Simulation summary

Q: What does DFT (r2SCAN) give for NaSnH (P2_1/m, no. 11) (remark: doubtful: the gap is so narrow that the bands may be crossed or inverted)?
A: The calculated bandgap energy is 0.14 eV.

Q: What does hybrid DFT (HSE06) give for Ag2Ga2S3Te (C2, no. 5) (biaxial ε_∥ = -3%, (001) plane)?
A: The calculated min. direct gap is 2.057 eV, the strain energy is 10.00 meV atom⁻¹ and the half-trace of the in-plane stress tensor (compression negative) is -2.240 GPa.

Q: What does DFT-PBEsol give for CsBrF6 (R-3m, no. 166) (in the CsClF6 lattice)?
A: The wavenumber of the lowest-lying optical phonon at the Brillouin zone centre (negative if imaginary) is 43.77 1/cm, the mean clamped-ion dielectric constant is 2.368, the directionally averaged long-wavelength refractive index is 1.539 and the birefringence Δn (n_e − n_o) is 0.004.

Task: estimate the DFT-PBEsol result for YTi2Rh3 (P4/mmm, no. 123) (in the YHf2Rh3 lattice).
Answer: Drude ħω_p (rms average over x, y and z) 3.424 eV, intraband plasma frequency ω_p (E ∥ ab) 3.866 eV, ω_p ∥ c 2.299 eV, ρ × λ (directional average) 13.39 10⁻¹⁶ Ω m², in-plane ρλ product 11.35 10⁻¹⁶ Ω m² and bulk resistivity × MFP, c direction 20.90 10⁻¹⁶ Ω m²